When gold on the gallium site (AuGa) in gallium(III) nitride (GaN) (charge -2, atom: Ga with 4 N at 1.87 to 1.98 Å, 3.2 Å from the defect) is calculated with PBEsol ΔSCF on r²SCAN geometries (remark: such values missed their lab check, which had only other elements), the Ga 2p core-level shift relative to the perfect crystal is -0.95 eV.
We ran HSE06 ΔSCF on r²SCAN geometries on a Ga atom (neighbours O at 1.83, 1.84, 1.92 and 1.96 Å; nearest metal Zn at 3.12 Å; 1.78 Å from the defect) at an O vacancy (charge +2; the missing O was bonded to 2 Ga and 1 Zn; nearest metals Ga at 1.8 Å, Ga at 2.0 Å, Zn at 2.3 Å, Zn at 3.0 Å and Zn at 3.7 Å) in InGaZnO4 (amorphous, low density, 5.24 g/cm³) (remark: not checked against measurements; a learned potential made the glass; includes a lasting rearrangement of the glass; without the cell's charged background, about 0.2 eV higher per unit of positive charge) and found that its Ga 2p XPS binding energy shift vs. the mean over Ga atoms in the defect-free film is 0.40 eV.
We ran r²SCAN ΔSCF on a sulfur–vacancy defect pair (SO–VO) in beta-gallium(III) oxide in No. 12 (charge 0, on the O site with 3 Ga at 1.84 to 1.94 Å, atom: Ga with 2 O at 1.90 to 1.91 Å, 1 S at 2.23 Å and 1 Ga at 2.53 Å, 1.4 Å from the defect) (remark: such values missed their lab check, which had only other elements) and found that its Ga 2p core-level shift relative to the same site in the perfect crystal is -0.29 eV, its ΔE_B(Ga 2p) relative to the perfect-crystal Ga site average is -0.25 eV, its Ga 2p BE shift due to initial-state effects, relative to the same lattice site in the pristine bulk is 0.41 eV and its core-hole screening component of the gallium 2p XPS chemical shift vs. the same crystallographic site in the defect-free crystal is -0.70 eV.